LiScGeO4 (Pnma) / r2SCAN meta-GGA / mean Bader charge (Li): 0.91 e / mean Bader charge (Sc): 2.16 e / mean Bader charge (Ge): 2.41 e / mean Bader charge (O): -1.37 e
Rh3TmB2 (#191) / r2SCAN meta-GGA (remark: metallic, and in good metals electrons carry most of the heat) / bulk over shear modulus: 2.00 / longitudinal sound speed: 5.99 km/s / transverse sound speed: 3.28 km/s / mean sound speed: 3.66 km/s / Debye temperature: 465 K / minimum lattice thermal conductivity: 1.3 W/(m K)
Li2PdCl5 (Cmcm) / r2SCAN+rVV10 / mean Bader basin volume (Li): 3.8 Å³ / mean Bader basin volume (Pd): 13.7 Å³ / mean Bader basin volume (Cl): 29.5 Å³
NH4NiGa2(PO4)3·2H2O (#15) / r2SCAN+U shifted to the HSE06 gap / refractive index at 589 nm (perpendicular to the ab plane): 1.59 / refractive index at 589 nm (along a): 1.61 / refractive index at 589 nm (along b): 1.63